We ran r2SCAN+rVV10 on WCl5 adsorbed on the bare (110) facet of W (molecular adsorbate, areal density 0.88 nm⁻²) (remark: at best metastable, as a reacted form is lower in r2SCAN+rVV10) and found that its shortest bond length between an Cl atom of the adsorbate and an W atom of the surface is 2.43 angstrom, its shortest bond from adsorbate W to surface W is 2.62 angstrom and its largest change in W-Cl bond length on adsorption is 0.321 angstrom.